{"compound": "C36 Zn2Nb", "system": "r2SCAN structure", "method": "HSE06", "mean Fermi velocity [×10⁵ m/s]": 4.75}